Computed values

Crystal	Symmetry	Functional	Phonon contribution to the Helmholtz free energy (T = 50 K) [meV atom⁻¹]	Phonon contribution to the Helmholtz free energy (T = 100 K) [meV atom⁻¹]	Phonon contribution to the Helmholtz free energy (T = 200 K) [meV atom⁻¹]	Phonon contribution to the Helmholtz free energy (T = 298 K) [meV atom⁻¹]	Phonon contribution to the Helmholtz free energy (T = 600 K) [meV atom⁻¹]	Phonon contribution to the Helmholtz free energy (T = 1000 K) [meV atom⁻¹]
NaZnPO₄	P2₁/c	r2SCAN meta-GGA	81	79	69	51	-34	-201
ZnMn2SnO6	R3	r2SCAN+U	65	64	55	40	-45	-212
Ta₃Al₃C	Fd3̄m	r2SCAN meta-GGA	52	50	37	16	-88	-282
CuAlGeSe₄	I4̄	r2SCAN meta-GGA	32	27	7	-23	-160	-401
InV(PO₄)₂	C2/m	r2SCAN+U	92	91	84	72	2	-141
NaZnF₃	Pnma	r2SCAN meta-GGA	44	42	28	6	-105	-309
MnCr2TeO8	Cmmm	r2SCAN+U	80	79	74	63	-6	-150
YPaSe₄	C2/m	r2SCAN+rVV10	24	18	-6	-42	-194	-457